{"compound": "(10-11)-oriented epsilon-niobium mononitride surface", "method": "r2SCAN meta-GGA", "work function [eV]": 3.95, "lab value": "NbN (phase not stated): work function = 3.92 eV"}
{"compound": "Mg2RhGa", "space_group": "Fm-3m", "system": "(331) surface", "method": "r2SCAN+rVV10", "work function [eV]": 3.84}
{"compound": "(111)-oriented Nd2Ni2In surface", "space_group": "Cmmm, orthorhombic", "system": "nonmagnetic calculation", "method": "r2SCAN meta-GGA", "work function [eV]": 3.37}
{"compound": "CuMnS2", "space_group": "C2/m", "system": "(11-3) surface", "method": "r2SCAN meta-GGA", "work function [eV]": 5.55}
{"compound": "L10 PtZn", "space_group": "P4/mmm", "system": "(001) surface", "method": "r2SCAN meta-GGA", "work function [eV]": 4.14}
{"compound": "(100)-oriented MnGa surface", "space_group": "Pnma, orthorhombic", "method": "r2SCAN meta-GGA", "work function [eV]": 4.23}
{"compound": "(221)-oriented HfZn2Al surface", "space_group": "P4/mmm, tetragonal", "method": "r2SCAN meta-GGA", "work function [eV]": 4.19}
{"compound": "(041)-oriented HfW2B3 surface", "space_group": "Cmcm, orthorhombic", "method": "r2SCAN meta-GGA", "work function [eV]": 4.19}
{"compound": "La2Cu3O6", "space_group": "Cmmm", "system": "(010) surface", "method": "r2SCAN+U+rVV10", "work function [eV]": 6.17}
{"compound": "(10-11)-oriented Sb7Te surface", "space_group": "R-3m, rhombohedral", "method": "r2SCAN+rVV10", "work function [eV]": 4.67}
{"compound": "(110)-oriented ScMgIr2 surface", "space_group": "Fm-3m, cubic", "method": "r2SCAN meta-GGA", "work function [eV]": 4.33}
{"compound": "(111)-oriented LuCu surface", "space_group": "Cmcm, orthorhombic", "method": "r2SCAN meta-GGA", "work function [eV]": 3.57}